Simulation summary

- Hf<sub>2</sub>SnSe<sub>6</sub> in P-3m1, under biaxial strain of +0.5% in the (0001) plane: rVV10 lowest zone-center optical phonon frequency (negative if imaginary) 17.51 cm-1
- ZrMnCoGe in F-43m, under biaxial strain of +1.5% in the (001) plane: HSE06 hybrid DFT lowest zone-center optical phonon frequency (negative if imaginary) 187.0 cm-1
- HfNb<sub>2</sub>O<sub>7</sub> in Pa-3: GGA-PBEsol lowest zone-center optical phonon frequency (negative if imaginary) 46.35 cm-1, mean electronic dielectric constant ε<sub>∞</sub> 3.499, mean long-wavelength refractive index 1.871, Δn (n<sub>e</sub> − n<sub>o</sub>) 0.000
- LaPt<sub>2</sub>Ge<sub>2</sub> in I4/mmm: r2SCAN meta-GGA lowest zone-center optical phonon frequency (negative if imaginary) -61.77 cm-1
- AlTlP<sub>2</sub> in I-42d: PET-MAD-S 1.6 (machine-learned potential) lowest zone-center optical phonon frequency (negative if imaginary) 51.75 cm-1
- Pt5Au in P4/mmm, +2.4% biaxial strain in the (001) plane: HSE06 hybrid DFT lowest zone-center optical phonon frequency (negative if imaginary) 53.44 cm-1
- Au<sub>2</sub>SnSb in R-3m, biaxially strained by +1.5% in the (11-20) plane, cell otherwise fixed: PET-OMat-S (machine-learned potential) lowest zone-center optical phonon frequency (negative if imaginary) 56.11 cm-1
- Sc4PAs3 in Cmmm, +1.5% uniaxial strain along [010]: GGA-PBEsol lowest zone-center optical phonon frequency (negative if imaginary) 112.8 cm-1
- Sr<sub>4</sub>SnSe<sub>5</sub> in R-3m: HSE06 hybrid DFT lowest zone-center optical phonon frequency (negative if imaginary) 28.26 cm-1
- BaPt2BAs in I4mm: PET-OMat-S (machine-learned potential) lowest zone-center optical phonon frequency (negative if imaginary) 23.14 cm-1
- ordered Ge<sub>0.125</sub>Si<sub>0.875</sub>C in R3m: GGA-PBEsol lowest zone-center optical phonon frequency (negative if imaginary) 97.03 cm-1, Tr(κ<sub>L</sub>)/3 at 300 K 217.2 W/(m·K), κ<sub>L</sub> perpendicular to c at 300 K 272.2 W/(m·K), lattice thermal conductivity in the c direction at 300 K 107.1 W/(m·K), mean phonon thermal conductivity κ<sub>ph</sub> at 300 K, excluding phonon-isotope scattering 270.5 W/(m·K)
- InSbGeTe4 in R3m, -1% biaxial strain in the (0001) plane: r2SCAN+rVV10 lowest zone-center optical phonon frequency (negative if imaginary) 24.28 cm-1
- pyrite-type SnO<sub>2</sub>, uniaxial strain ∥ [111]: -0.5%: rigid-ion Morse (force field) lowest zone-center optical phonon frequency (negative if imaginary) 127.1 cm-1
- CuBiHfS<sub>4</sub> in Imma: r2SCAN meta-GGA lowest zone-center optical phonon frequency (negative if imaginary) 40.41 cm-1
- TaMo3S4Se2Te2 in P3m1: r2SCAN+D3(BJ) lowest zone-center optical phonon frequency (negative if imaginary) 16.43 cm-1
- KNaYScS<sub>4</sub> in P2/m: r2SCAN+D3(BJ) lowest zone-center optical phonon frequency (negative if imaginary) 97.37 cm-1, mean electronic dielectric constant ε<sub>∞</sub> 4.949, mean long-wavelength refractive index 2.224
- Au<sub>5</sub>Ag in P-62m: EAM (force field) lowest zone-center optical phonon frequency (negative if imaginary) 51.14 cm-1
- TiCuAg in I4mm: r2SCAN meta-GGA lowest zone-center optical phonon frequency (negative if imaginary) 168.5 cm-1
- AlLaSn in P4/nmm: MACE-MPA-0 (machine-learned potential) lowest zone-center optical phonon frequency (negative if imaginary) 34.12 cm-1
- Sr<sub>6</sub>Cu<sub>2</sub>AuBi<sub>3</sub> in Immm: HSE06 hybrid DFT lowest zone-center optical phonon frequency (negative if imaginary) 34.05 cm-1
- KN<sub>3</sub> in R-3m: HSEsol lowest zone-center optical phonon frequency (negative if imaginary) 129.5 cm-1
- ordered BaS<sub>0.25</sub>Se<sub>0.75</sub> in P4/mmm: PET-OMat-S (machine-learned potential) lowest zone-center optical phonon frequency (negative if imaginary) 39.40 cm-1
- Ge2STe in Cm, +1.5% biaxial strain in the (100) plane: GGA-PBEsol lowest zone-center optical phonon frequency (negative if imaginary) 21.92 cm-1
- Na2PdS2 in Immm: PET-OMat-S+D3(BJ) (machine-learned potential) lowest zone-center optical phonon frequency (negative if imaginary) 99.90 cm-1
- V<sub>2</sub>Cr<sub>3</sub> in I4/mmm, under biaxial strain of +1% in the (110) plane: r2SCAN meta-GGA lowest zone-center optical phonon frequency (negative if imaginary) 123.5 cm-1
- NaPtPS<sub>4</sub> in I4/mcm, at p = 0.5 GPa: GGA-PBEsol lowest zone-center optical phonon frequency (negative if imaginary) 55.53 cm-1, mean electronic dielectric constant ε<sub>∞</sub> 5.805, mean long-wavelength refractive index 2.409
- BaCuP in P6<sub>3</sub>/mmc: r2SCAN meta-GGA lowest zone-center optical phonon frequency (negative if imaginary) 72.35 cm-1
- MgSc<sub>3</sub>Ag<sub>2</sub> in P4/mmm, in the unit cell of MgSc<sub>3</sub>Pd<sub>2</sub>: HSE06 hybrid DFT lowest zone-center optical phonon frequency (negative if imaginary) 87.60 cm-1
- CaZn4O5 in I4/mmm: MACE-MPA-0 (machine-learned potential) lowest zone-center optical phonon frequency (negative if imaginary) -51.26 cm-1
- CdI2-type SiS2 in P-3m1: r2SCAN+D3(BJ) lowest zone-center optical phonon frequency (negative if imaginary) 241.8 cm-1
- Zr2ZnIn in Pmmm: HISS lowest zone-center optical phonon frequency (negative if imaginary) 119.1 cm-1
- K2NiF4-type Ca2SiO4 in I4/mmm, +2% biaxial strain in the (100) plane: rev-vdW-DF2 lowest zone-center optical phonon frequency (negative if imaginary) 189.1 cm-1